First-principles data

According to PBEsol+SOC, a W-for-Nb substitution in NbO in Pm3̄m, #221 (16.7% W-doped) has a density of states within about 0.4 eV of the Fermi level of 0.489 states/eV per atom. According to HSE, La substituting for Ba (site 3 of 4) in Ba7In3O2 in P2/m (1 in 14) has a density of states within about 0.4 eV of the Fermi level of 0.411 states/eV per atom. At the r2SCAN+SOC level, NbSn in Cmcm shows a density of states within about 0.4 eV of the Fermi level of 0.523 states/eV per atom. At the HISS level, neutral antisite Y on the Au sublattice (next to 3 Au, 5 Ga and 2 Y) in Ga₂Au₃Y in P1̄, #2 (cell size N_atoms = 24) shows a density of states within about 0.4 eV of the Fermi level of 0.294 states/eV per atom. According to r2SCAN-L, a Zn-for-Ga substitution (5-fold site) in Ga₃AgPt₄Ca₂ in P4̄m2, #115 (1 in every 12 substituted) has a density of states within about 0.4 eV of the Fermi level of 0.362 states/eV per atom. At the LDA level, Sb substituting for Co in L12 TaCo3 in Pm-3m (1 in 24) shows a density of states within about 0.4 eV of the Fermi level of 0.980 states/eV per atom. At the HSEsol level, TaZr₇C₄N₄ in Pm, #6 shows a density of states within about 0.4 eV of the Fermi level of 0.235 states/eV per atom. According to HSE, α-Ti has a density of states within about 0.4 eV of the Fermi level of 0.724 states/eV per atom. According to GGA-PBEsol, a Sn-for-In substitution in In₂Ni₆N in Fm3̄m, #225 (1 in every 8 substituted) has a density of states within about 0.4 eV of the Fermi level of 0.623 states/eV per atom. According to r²SCAN, a Si-for-Ge substitution (site 4 of 4) in ordered Sn₀.₅Ge₀.₅ in Cm, #8 (1 in every 16 substituted) has a density of states within about 0.4 eV of the Fermi level of 0.106 states/eV per atom. According to r2SCAN+SOC, Ga₄PtRu₂ in I4/mmm, #139 has a density of states within about 0.4 eV of the Fermi level of 0.377 states/eV per atom. At the GGA-PBEsol level, a neutral Ta monovacancy in Pt₂FeTa in I4/mmm, #139 (cell size N_atoms = 36) shows a density of states within about 0.4 eV of the Fermi level of 0.642 states/eV per atom, a spin polarisation near the Fermi level of -41.25 %, a net spin moment of the cell of 21.85 μB and a largest spin moment on one atom of 2.678 μB. According to r²SCAN, the neutral Cu interstitial in Ge₂Si₅C₅Sn₂ in R3m, #160 (cell size N_atoms = 42) has a density of states within about 0.4 eV of the Fermi level of 0.106 states/eV per atom. According to HSE, a neutral Se vacancy (site 1 of 3) in Sc6BSe5 in C2/m (36-atom cell) has a density of states within about 0.4 eV of the Fermi level of 0.370 states/eV per atom. At the HSE level, neutral antisite Pt on the Ir sublattice (5-fold site) in PtIr₃Zr₂Si₄ in P4̄m2, #115 (cell size N_atoms = 30) shows a density of states within about 0.4 eV of the Fermi level of 0.264 states/eV per atom. At the r2SCAN+rVV10+SOC level, Y7Co2Te2 in Imm2 shows a density of states within about 0.4 eV of the Fermi level of 0.854 states/eV per atom. According to TM, a Hf-for-Sc substitution in Cu₄RhSc in F4̄3m, #216 (1 in every 4 substituted) (remark: doubtful: the cell isn't fully relaxed) has a density of states within about 0.4 eV of the Fermi level of 0.629 states/eV per atom. According to HISS, a neutral F monovacancy in CuKF₃ in Pm3̄m, #221 (cell size N_atoms = 40) has a density of states within about 0.4 eV of the Fermi level of 0.260 states/eV per atom. At the TPSS level, HgAg₂Yb₃Ge₃ in Amm2, #38 shows a density of states within about 0.4 eV of the Fermi level of 0.491 states/eV per atom. At the GAM level, a neutral S monovacancy (next to 1 Ag and 3 Ti) in Ag₃Ti₃S₈ in R3̄m, #166 (cell size N_atoms = 28) (remark: doubtful: the average over energy may be far from the value at the Fermi level itself, and can even change the other way) shows a density of states within about 0.4 eV of the Fermi level of 0.490 states/eV per atom. According to HSE, a Ti-for-Hf substitution (7-fold site) in Sn₃AgHf₅ in P6₃/mcm, #193 (1 in every 20 substituted) has a density of states within about 0.4 eV of the Fermi level of 0.528 states/eV per atom. According to HISS, CuSr₂O₃ in Immm, #71 has a density of states within about 0.4 eV of the Fermi level of 0.095 states/eV per atom. At the r2SCAN+rVV10 level, a Fe-for-Ni substitution (site 1 of 2) in Ni₂Zr₂P₃ in P1̄, #2 (1 in every 8 substituted) shows a density of states within about 0.4 eV of the Fermi level of 0.461 states/eV per atom. According to r²SCAN, Zn₅MnZr₆ in Immm, #71 has a density of states within about 0.4 eV of the Fermi level of 0.522 states/eV per atom. According to HSE, an In-for-Ti substitution (site 1 of 2) in D024 Pt₃Ti (1 in every 8 substituted) (remark: doubtful: the average over energy may be far from the value at the Fermi level itself, and can even change the other way) has a density of states within about 0.4 eV of the Fermi level of 0.323 states/eV per atom. According to GGA-PBEsol, Rh₆NbHf in P6̄m2, #187 has a density of states within about 0.4 eV of the Fermi level of 0.823 states/eV per atom. According to HSE, ordered AlP₀.₅As₀.₅ in P4/mmm, #123 has a density of states within about 0.4 eV of the Fermi level of 0.267 states/eV per atom. According to GAM, Mn substituting for Mo (site 2 of 3) in TiNbMo6 in P4/mmm (1 in 24) has a density of states within about 0.4 eV of the Fermi level of 0.684 states/eV per atom. At the GGA-PBEsol level, a Re-for-Cr substitution in GaCr₂C MAX phase (1 in every 16 substituted) shows a density of states within about 0.4 eV of the Fermi level of 0.894 states/eV per atom, a spin polarisation near the Fermi level of 0.46 %, a net spin moment of the cell of 0.197 μB and a largest spin moment on one atom of 0.252 μB. At the HSE12 level, the neutral B interstitial in ordered CaPd₂P₀.₅As₁.₅ in P4̄m2, #115 (cell size N_atoms = 40) shows a density of states within about 0.4 eV of the Fermi level of 0.279 states/eV per atom. According to r2SCAN+D3(BJ), Hf substituting for Ta in Ta2Si in I4/mcm (1 in 16) has a density of states within about 0.4 eV of the Fermi level of 0.530 states/eV per atom. According to r²SCAN, neutral antisite Al on the In sublattice (13-fold site) in AlIn₂ in Fddd, #70 (cell size N_atoms = 36) has a density of states within about 0.4 eV of the Fermi level of 0.426 states/eV per atom.